Computed values

| Formula | Case | Theory | Remark | ETS − EIS without zero-point energy [eV] |
|---|---|---|---|---|
| inward hopping of N atoms at the stepped (10-15) facet of Ru | 1.0 N/nm², most stable site at depth ≤ 2.15 Å → most stable site at 2.15–4.3 Å depth | r2SCAN+rVV10 on rescaled rev-vdW-DF2 geometries | not checked against measurements; not the effective barrier, as the route passes a lower minimum that would trap the atom | 2.54 |